r²SCAN gives Mg3Co2Cu in Cmmm a density of states within about 0.2 eV of the Fermi level of 0.423 states/eV per atom.
GGA-PBEsol predicts that Ta3Ru in Fm-3m has a density of states within about 0.2 eV of the Fermi level of 0.578 states/eV per atom, a mean Fermi velocity of 5.268 10⁵ m/s, a Drude plasma energy (mean over directions) of 5.867 eV and a resistivity times mean free path, ρλ (mean over directions) of 9.902 10⁻¹⁶ Ω m².
LAK predicts that Y$_{2}$ScAl$_{6}$ in No. 191 has a density of states within about 0.2 eV of the Fermi level of 0.348 states/eV per atom.
r²SCAN gives WVSiGe3 in Cm a density of states within about 0.2 eV of the Fermi level of 0.347 states/eV per atom, a Drude plasma energy (mean over directions) of 3.735 eV and a resistivity times mean free path, ρλ (mean over directions) of 17.03 10⁻¹⁶ Ω m².
HISS gives NbRh3 in Pm-3m (-3% biaxial strain in the (111) plane) a density of states within about 0.2 eV of the Fermi level of 0.308 states/eV per atom, a mean Fermi velocity of 7.710 10⁵ m/s, an energy relative to the unstrained cell of 59.45 meV/atom and a mean in-plane stress, positive in tension of -24.10 GPa.
HSE gives Na2AgInSe2 in P-6m2 a density of states within about 0.2 eV of the Fermi level of 0.111 states/eV per atom, an elastic constant C11 of 52.81 GPa, an elastic constant C12 of 55.07 GPa, an elastic constant C13 of 18.38 GPa, an elastic constant C33 of 23.00 GPa and an elastic constant C44 of 10.41 GPa.
HSE predicts that WRuCoNi in No. 47 (ε$_{biax}$ = +3% in the (001) plane, all other strains zero) has a density of states within about 0.2 eV of the Fermi level of 0.455 states/eV per atom, a spin polarisation near the Fermi level of 22.25 %, a largest spin moment on one atom of 2.061 μB, an energy relative to the unstrained cell of 39.27 meV/atom and a mean in-plane stress, positive in tension of 15.29 GPa.
r²SCAN gives C15 TiCo2 in Fd-3m (+1.8% shear strain between [001] and [110]) a density of states within about 0.2 eV of the Fermi level of 1.339 states/eV per atom, an energy relative to the unstrained cell of 1.621 meV/atom and a shear stress of 2.427 GPa.
r2SCAN-L predicts that Pt2Pd2Zn in Immm has a density of states within about 0.2 eV of the Fermi level of 1.006 states/eV per atom.
AM05 predicts that RhAl$_{7}$ in No. 123 has a density of states within about 0.2 eV of the Fermi level of 0.339 states/eV per atom.
r2SCAN+D3(BJ) gives 1T-SiTe$_{2}$ in No. 164 ([11-20] axis strained uniaxially by -2%) a density of states within about 0.2 eV of the Fermi level of 0.384 states/eV per atom, a mean Fermi velocity of 5.328 10⁵ m/s, an energy relative to the unstrained cell of 1.742 meV/atom and a uniaxial stress, positive in tension of -1.169 GPa.
LDA predicts that GaAl$_{2}$N$_{2}$P in No. 156 ([11-20] axis strained uniaxially by -1.5%) has a density of states within about 0.2 eV of the Fermi level of 0.095 states/eV per atom, an energy relative to the unstrained cell of 1.768 meV/atom and a uniaxial stress, positive in tension of -2.705 GPa.
r2SCAN-L gives YRu2P2 in I4/mmm a density of states within about 0.2 eV of the Fermi level of 0.383 states/eV per atom.
r²SCAN predicts that Zr3C in Immm (on the lattice of Ti3C) has a density of states within about 0.2 eV of the Fermi level of 0.774 states/eV per atom, a mean Fermi velocity of 3.799 10⁵ m/s, a Drude plasma energy (mean over directions) of 5.122 eV and a resistivity times mean free path, ρλ (mean over directions) of 9.213 10⁻¹⁶ Ω m².
rev-vdW-DF2 gives HfTeSe in No. 12 (under 6 GPa pressure) a density of states within about 0.2 eV of the Fermi level of 0.215 states/eV per atom.
MS1 gives NbSiAs in No. 129 (fixed NbSiSb cell) a density of states within about 0.2 eV of the Fermi level of 0.248 states/eV per atom.
LDA predicts that BiSbAs$_{2}$ in No. 160 ([1-100] axis strained uniaxially by +1%) has a density of states within about 0.2 eV of the Fermi level of 0.189 states/eV per atom, a mean Fermi velocity of 4.957 10⁵ m/s, an energy relative to the unstrained cell of 0.585 meV/atom and a uniaxial stress, positive in tension of 0.741 GPa.
optB86b-vdW predicts that SrPdCd$_{4}$ in No. 187 has a density of states within about 0.2 eV of the Fermi level of 0.525 states/eV per atom.
N12 gives Ni$_{2}$C in No. 189 a density of states within about 0.2 eV of the Fermi level of 0.379 states/eV per atom.
HSE12s gives Mg$_{2}$Si in No. 129 a density of states within about 0.2 eV of the Fermi level of 0.231 states/eV per atom.
HSE gives IrNiGe$_{2}$ in No. 26 a density of states within about 0.2 eV of the Fermi level of 0.207 states/eV per atom.
r2SCAN+D4 predicts that LaAgZnAl$_{2}$ in No. 119 has a density of states within about 0.2 eV of the Fermi level of 0.381 states/eV per atom.
r²SCAN gives Ba$_{2}$PtCuN in No. 123 a density of states within about 0.2 eV of the Fermi level of 0.366 states/eV per atom.
HISS predicts that Lu$_{5}$In in No. 123 has a density of states within about 0.2 eV of the Fermi level of 1.055 states/eV per atom.